DFT results

| formula | symmetry | functional | remark | result | expt. |
|---|---|---|---|---|---|
| Nd3AgSiSe7 | P63 | DFT (r2SCAN) | - | V/N 25.1 Å³ per atom | - |
| ordered Mg0.5Zn0.5S | P-4m2 | DFT (r2SCAN) | - | density ρ 3.03 g/cm^3; energy relative to competing phases 31 meV per atom; cohesion energy 3.57 eV per atom | - |
| CdBeGe2N4 | I-4 | DFT (r2SCAN) | - | formation energy from the elements -0.30 eV per atom | - |
| Sn(OH)Br | C2/m | r2SCAN+rVV10 | - | theoretical band gap 2.36 eV | - |
| PbHg2O4 | Pbam | DFT (r2SCAN) | - | magnetization M 0.00 μ_B/atom | - |
| ScNbSi | P4/nmm | DFT (r2SCAN) | - | density ρ 4.93 g/cm^3; energy relative to competing phases 0 meV per atom; cohesion energy 5.74 eV per atom; total density of states (TDOS) at E_F 0.47 per eV per atom | - |
| Os2Al3 | I4/mmm | r2SCAN+rVV10 | - | magnetization M 0.00 μ_B/atom | - |
| Sr2Pd2Ge | Fdd2 | DFT (r2SCAN) | - | V/N 23.9 Å³ per atom | - |
| BaY2ZnO5 | Pnma | DFT (r2SCAN) | - | magnetization M 0.00 μ_B/atom | - |
| In4Sb3Se(105) | I-42m | r2SCAN+rVV10 | perhaps lowered by a distortion | surface energy 0.50 J m⁻² | - |
| K2Ga3 | I4/mmm | r2SCAN+rVV10 | - | rigidity modulus 22 GPa; elastic modulus 52 GPa | - |
| Ni3P | I-4 | DFT (r2SCAN) | - | formation energy from the elements -0.44 eV per atom | formation enthalpy = -202.5 kJ/mol, or -0.5247 eV/atom (Fe3P type, from red phosphorus) |